| Formula | Space group | System | Method | Remark | Result |
|---|---|---|---|---|---|
| InSbSeTe2 | #8 | - | PET-OMat-S (machine-learned potential) | - | volume 33.7 Å³/atom |
| tetragonal GeO2 | - | - | RPBE | - | hole mass (harmonic mean over directions) 1.386 m_e |
| SnSi5 | P3m1 | - | GFN1-xTB (tight binding) | - | lowest optical phonon at the zone centre (negative if imaginary) 51.42 cm⁻¹ |
| orthorhombic TiBaO3 | - | +0.75% uniaxial deformation along [001] | rigid-ion Morse (force field) | doubtful | energy relative to the unstrained cell 0.511 meV/atom; uniaxial stress, positive in tension 1.705 GPa |